Calculated properties

- B4 zinc(II) oxide, Ag<sub>Zn</sub>–Al<sub>Zn</sub> center, charge +1, spin 1/2, about C1 symmetry, nucleus: Zn with 4 O at 1.96 to 1.98 Å, 3.15 Å from the atom with the most spin: r²SCAN on HSE06 geometries (remark: the isotropic part lacks core polarization) isotropic part of the zinc-67 hyperfine coupling -7.94 MHz, Zn-67 anisotropic HFCC A<sub>dip</sub> (A∥ = A<sub>iso</sub> + 2A_dip) -1.79 MHz